RuWO₅ (010) surface (space group Amm2), 5.9 Å thick layer | DFT (PBEsol) | avg. NN distance rNN: 1.869 Å | distance between the top and bottom atomic planes of the slab: 4.828 Å | shortest interatomic contact: 1.817 Å
CsRbF₂ (112̄0) surface (space group R3̄m), 4.2 Å thick layer | HSE06@PBE | IP: 7.12 eV
Ge₃Si₃N₈ (space group R3̄m), bismuth atom occupying a germanium lattice site, substitution level 1/6 | PET-OMat-S (machine-learned potential) | substitution energy E_sub: 5.17 eV
PtNi₃Al₄ (100) surface (space group Cmmm), 11.6 Å thick layer | r2SCAN meta-GGA (remark: doubtful: it includes the strain energy of another functional's geometry) | surface energy per unit area: 2.28 J m⁻²
HfB₂ (space group P3̄m1), neutral interstitial nitrogen, B-rich limit, 54-atom supercell | DFT (PBE) (remark: doubtful: it includes the strain energy of another functional's geometry) | energy of formation: 3.84 eV
LaPt4In (space group I-4m2), neutral La vacancy, under +1% of biaxial strain in the (001) plane, 24-atom cell, from the pure elements | DFT (PBEsol) | energy of formation: 3.60 eV
InAl₂P₂As (space group Imm2), neutral arsenic-on-indium antisite, supercell size: 30 atoms | DFT (PBEsol) | mean outward relaxation of the nearest neighbours around the defect: -0.008 Å | maximum host-atom displacement: 0.074 Å
Sn₃S₄Se₂ (space group C2/m), ultrathin sheet, thickness 1 layer | SevenNet-0+D3(BJ) (machine-learned potential) | cleaving energy: 0.29 J m⁻²
HfTiZr₂O₈ (space group P1̄) | HSE06 hybrid DFT (remark: doubtful: it includes the strain energy of another functional's geometry) | energy relative to the composition-weighted average of HfZrO₄ and TiZrO₄ in their P21/c forms: 8.317 meV atom⁻¹
O1-CoO2 (space group P-3m1) | PBE+D3(BJ) | electronic DOS in a window of about ±0.2 eV centered on the Fermi energy: 0.823 states/eV per atom | average Fermi velocity: 1.546 10⁵ m/s | spin polarization near EF: -61.15 % | maximum local spin moment: 0.656 Bohr magnetons
ZrTi₃N₄ (112̄0) surface (space group R3̄m), 4.6 Å thick layer | r2SCAN meta-GGA | computed bandgap energy: 0.00 eV
AlN (space group F-43m) | HSE06 hybrid DFT | computed bandgap energy: 4.55 eV; vs experiment: band gap 5.34 eV (zincblende)